Task: estimate the ωB97M-V//r2SCAN+rVV10 result for the reaction Si2H6 → SiH3* + SiH3* on amorphous HfO2 surface with an OH density of 6.7 nm⁻² (1.19 nm² periodic slab model) (remark: not checked against measurements; one patch of a glass that a learned potential made; other bonds change too).
Answer: reaction energy from the separated reactants to the adsorbed products -0.64 eV

Q: What does optB88-vdW//r2SCAN+rVV10 give for the reaction C4H11OSi* → CH3* + C3H8OSi* at a full inhibitor layer of methoxytrimethylsilane (bound by SiMe3(OMe) → SiC4H11O* + ½ H2; 2.6 per nm²) on bare molybdenum(110) (1.54 nm² periodic slab model) (remark: r2SCAN+rVV10 missed its lab check on layers' densities and losses; other bonds change too; the products may lie far above their lowest places)?
A: The E_rxn, adsorbed final state is 0.29 eV.

Q: What does optB88-vdW//r2SCAN+rVV10 give for the reaction Ru(tmm)(CO)3 → Ru(tmm)(CO)2* + CO (Ru(tmm)(CO)3 = tricarbonyl(trimethylenemethane)ruthenium) at a full inhibitor layer of aniline (bound by aniline → C6H6N* + H*; 2.7 per nm²) on bare noncrystalline Al2O3 (1.11 nm² periodic slab model) (remark: not checked against measurements; one patch of a glass that a learned potential made)?
A: The reaction energy from the separated reactants to the adsorbed products is 1.39 eV and the energy of the separated products relative to the separated reactants is 1.21 eV.

Task: estimate the rev-vdW-DF2//r2SCAN+rVV10 result for the reaction Ru(tmm)(CO)3 → Ru(tmm)(CO)2* + CO (Ru(tmm)(CO)3 = tricarbonyl(trimethylenemethane)ruthenium) at a full inhibitor layer of 1,3-diisopropylimidazol-2-ylidene (bound by IiPr + H* → C9H17N2*; 0.7 per nm²) on amorphous SiO2 surface with an OH density of 4.1 nm⁻² (1.45 nm² periodic slab model) (remark: not checked against measurements; one patch of a glass that a learned potential made; the slab has a lower form).
Answer: reaction energy from the separated reactants to the adsorbed products 0.28 eV and energy of the separated products relative to the separated reactants 0.55 eV